At the DFT (PBEsol) level, NaO₂I [C2/c, no. 15] shows a hole conductivity effective mass (directional harmonic mean) of 2.829 m_e, a VRH shear modulus G of 13.58 GPa, a Young's modulus (Voigt–Reuss–Hill average) of 35.66 GPa, a νH of 0.313 and a longitudinal sound speed in the polycrystalline material of 3.268 km s⁻¹.

At the PET-OMat-S (machine-learned potential) level, TaCoPd₆ [P6̄m2, no. 187] shows a single-crystal elastic constant C44 of 45.99 GPa, a νH of 0.346, a longitudinal sound speed in the polycrystalline material of 4.705 km s⁻¹, a vt (polycrystal) of 2.283 km s⁻¹ and a ΘD (elastic) of 309.6 K.